When Cu2ScAlO4 (R-3m) (1/1 SL) is calculated with BLYP, the single-crystal elastic constant C44 is 27.00 GPa, the ν_H is 0.325, the longitudinal sound velocity v_l (polycrystalline) is 6.679 km s⁻¹, the transverse sound velocity v_t of the polycrystalline aggregate is 3.402 km s⁻¹ and the Debye temperature derived from elastic moduli is 494.2 K.

When TiCu2Al (P4/mmm) is calculated with PBEsol+DMFT, the largest screened d-shell local moment in the paramagnetic phase is 0.465 Bohr magnetons, the highest instantaneous on-site magnetic moment of the d electrons is 1.695 Bohr magnetons and the m*/m_band is 1.421.